Compound  Symmetry  System  Theory  Volume [Å³/atom]
La2Cu3ZnSn4  P-4m2  +0.75% biaxial strain in the (001) plane  PET-OMat-S (machine-learned potential)  22.3